DFT results

When MgYAuCd [No. 216] is calculated with PW91 (remark: doubtful: it includes the strain energy of another functional's geometry), the formation energy is -0.58 eV per atom. When ruthenium diphosphide (RuP$_2$) [No. 58] (on the lattice of RuAs2) is calculated with DFT-LDA, the bulk modulus is 92 GPa. When CaF2-type PtGa$_2$ (on the lattice of PtAl2) is calculated with GGA-PBEsol, the density of states within about 0.2 eV of the Fermi level is 0.375 states/eV per atom and the mean Fermi velocity is 10.71 10⁵ m/s. When PdMg [No. 123] is calculated with WC, the lowest optical phonon at the zone centre (negative if imaginary) is 241.1 cm⁻¹. We ran DFT-LDA on V2WMoS8 [Pmm2] (+0.75% biaxial strain in the (010) plane) and found that its volume is 16.6 Å³ per atom. When B$_2$NAs [No. 12] (-1% biaxial strain in the (001) plane) is calculated with rVV10, the theoretical band gap is 0.00 eV. When PtNi$_2$GeSi$_2$ [No. 6] is calculated with AM05, the density of states within about 0.4 eV of the Fermi level is 0.285 states/eV per atom. When Hf$_2$WTiO$_8$ [No. 12] (+1.6% biaxial strain in the (010) plane) is calculated with GGA-PBEsol (remark: doubtful), the density of states within about 0.4 eV of the Fermi level is 0.513 states/eV per atom. When CdZn$_3$S$_3$Se [No. 6] (+0.5% biaxial strain in the (001) plane) is calculated with GGA-PBEsol (remark: without LO-TO splitting), the highest zone-center phonon is 327 cm⁻¹. When ThSn$_3$ [No. 221] (on the lattice of ThRh3) is calculated with SevenNet-0 (machine-learned potential), the longitudinal speed of sound in a polycrystal is 4.829 km/s, the transverse speed of sound in a polycrystal is 2.431 km/s and the elastic Debye temperature is 311.2 K. When GaSnTe2 [P4/mmm] is calculated with r²SCAN, the theoretical band gap is 0.00 eV. When YAlN$_2$ [No. 115] is calculated with GGA-PBEsol, the hole mass (harmonic mean over directions) is 1.137 m_e. When CaAgGe [No. 189] (+1% biaxial strain in the (0001) plane) is calculated with r²SCAN, the strain normal to the (0001) plane is -0.836 %. When ZrTaSiN [No. 160] is calculated with r²SCAN, the volume is 14.7 Å³ per atom. When T2-V$_5$B$_2$Si (-1.2% uniaxial strain along [100]) is calculated with optB88-vdW, the density of states within about 0.4 eV of the Fermi level is 0.492 states/eV per atom. When Li2FeZrF8 [I-4] is calculated with r²SCAN, the largest spin moment on one atom is 3.730 μB. When Cs2SiF6 [Fm-3m] is calculated with HSE06@PBE, the theoretical smallest direct gap is 9.473 eV. When LiC [Immm] is calculated with PBE+D3(BJ), the lowest optical phonon at the zone centre (negative if imaginary) is 296.4 cm⁻¹. We ran PBE0 on Ge3Si [P63mc] and found that its theoretical band gap is 1.59 eV. We ran GGA-PBEsol on Ge2Si [P3m1] (-0.75% uniaxial strain along [11-20]) and found that its energy relative to the unstrained cell is 0.554 meV/atom and its uniaxial stress, positive in tension is -1.047 GPa. When WO3 [Pm-3m] is calculated with GGA-PBEsol, the Poisson's ratio (Hill average) is 0.275, the longitudinal speed of sound in a polycrystal is 7.772 km/s, the transverse speed of sound in a polycrystal is 4.330 km/s and the elastic Debye temperature is 598.3 K. Measurements on WO3 (phase not stated) find a Debye temperature of 380 K (1 to 55 K, calorimetric, heat capacity). When a sheet of MoSeTe is calculated with HSEsol (remark: doubtful), the ionization energy is 5.22 eV. We ran PBE+D4 on Ba$_4$P$_2$FCl [No. 12] and found that its volume is 32.9 Å³ per atom. We ran GGA-PBEsol on GeSiO$_4$ [No. 65] (+1% biaxial strain in the (001) plane) and found that its energy relative to the unstrained cell is 2.030 meV/atom and its mean in-plane stress, positive in tension is 4.174 GPa.